Computed values

ordered In0.2Ga0.8As0.8P0.2 (space group Imm2) was studied in DFT-PBEsol, where its lowest optical phonon at the zone centre (negative if imaginary) equals 47.66 cm⁻¹, its mean lattice thermal conductivity at 300 K equals 16.09 W/(m K) and its mean lattice thermal conductivity at 300 K with a single isotope of each element equals 16.25 W/(m K).